First-principles data

Task: estimate the DD-PBE0 on HSE06 geometries result for boron substituting for carbon next to sulfur substituting for carbon in 4H-silicon carbide in No. 186 (4H polytype, charge 0, spin 1/2, on the hexagonal site of C and the quasi-cubic site of C, about C1 symmetry, nucleus: C with 4 Si at 1.84 to 1.90 Å, 1.84 Å from the atom with the most spin) (remark: probably depends on the cell's size; rough, as it's sensitive to the k-mesh).
Answer: isotropic HFCC for ¹³C 29.0 MHz and b(¹³C) (where A∥ = a + 2b) 1.37 MHz

Q: What does HSE06 give for Ti on C's site in C in Fd-3m (charge +1, spin 1/2, about C1 symmetry, nucleus: C with 3 C at 1.46 to 1.53 Å and 1 Ti at 1.81 Å, 1.81 Å from the atom with the most spin, the lower in isotropic coupling's size of 2 such)?
A: The isotropic HFCC for ¹³C is 19.2 MHz, the b(¹³C) (where A∥ = a + 2b) is 20.9 MHz, the atomic spin population (Voronoi partitioning) is 0.160 electrons, the spin-up minus spin-down s occupation in the atom's PAW sphere is 0.006 electrons and the spin-up minus spin-down p occupation in the atom's PAW sphere is 0.108 electrons.